Computed values

In3P2As [Cc], (010) surface, 18.9 Å film by GGA-PBEsol → E$_{vac}$ − E$_{VBM}$ 5.03 eV
Pb$_{3}$Sn$_{2}$Se$_{2}$Te$_{3}$ [C2/m, No. 12], (110)-oriented surface, 8.3 Å thin film by rSCAN → electron affinity (EA) 3.88 eV
HfTa$_{2}$AlC$_{2}$ [P6$_{3}$/mmc, No. 194], substitutional titanium impurity at the hafnium site, 12.5% Ti substitution by MS-PBEl → DOS near E$_{F}$ (about ±0.4 eV) 0.280 states/eV per atom
Y$_{2}$ZnAl [Amm2, No. 38], substitutional tin impurity at the zinc site, site fraction 1/6 by LDA → DOS near E$_{F}$ (about ±0.4 eV) 1.016 states/eV per atom
HfTi$_{2}$C [Cmmm, No. 65], (100)-oriented surface, 6.9 Å thin film by LDA (remark: doubtful: it includes the strain energy of another functional's geometry) → E$_{surf}$ 2.14 J/m^2
LaAgCdP$_{2}$ [P3m1, No. 156], substitutional nickel impurity at the silver site, site fraction 1/9 by r²SCAN → energy of substitution 0.38 eV
YSc$_{2}$S$_{3}$ [P$\bar{3}$m1, No. 164], (11$\bar{2}$0)-oriented surface, 5.6 Å thin film by LDA → work function 3.11 eV
W$_{3}$S$_{5}$Te [Cm, No. 8] by r²SCAN+D3(BJ) → cell volume per atom 19.4 Å³ per atom